DFT results

* Pb2PdF6 in C2/m, no. 12: DFT-r2SCAN energy of formation -2.2 eV/atom
* Li2Sr2Ta3O10 in I4/mmm, no. 139: DFT-r2SCAN energy of formation -3.1 eV/atom
* Pd2ZrSn (111) in Fm-3m, no. 225: DFT-r2SCAN work function 4.7 eV
* PbZnF6 in R-3: optB86b-vdW computed band gap 1.9 eV
* CrVO5 in C2, no. 5: r2SCAN+U energy of formation -2.0 eV/atom
* K2GeF6 in P63mc, site: K2: r2SCAN+U ΔSCF estimate estimated depth of Eu²⁺'s 5d level below the conduction band -0.30 eV
* MgCr2Ge2 in I4/mmm, no. 139: DFT-PBE density 5.47 g/cm³, energy above competing phases 224 meV/atom, cohesive energy 3.36 eV/atom, states at Fermi level 0.57 per eV per atom
* BaLa2Al2Si2 in Immm, no. 71: DFT-r2SCAN energy of formation -0.6 eV/atom
* Nb-doped WSe2 (10^20.3 cm⁻³) grown at 1100 °C with an anion share of 0.7: r2SCAN log10 of the holes per cm³ 20.30, acceptor level 0.0823 eV, supersaturation -0.506 eV
* MoSe2, doped with 10^20.7 cm⁻³ Ta and 10^16.3 cm⁻³ O, grown at 1100 °C with anion share 0 and 10^−4 bar of hydrogen, annealed at 675 °C: r2SCAN log10 of the holes per cm³ 20.70, log10 of the solubility per cm³ 20.98, supersaturation -0.195 eV
* LiMnO4 in Cmcm, no. 63: DFT-HSE06 computed least direct gap 2.64 eV
* Sm3Y2Pd2Sb in Pna21, no. 33: DFT-r2SCAN energy of formation -0.8 eV/atom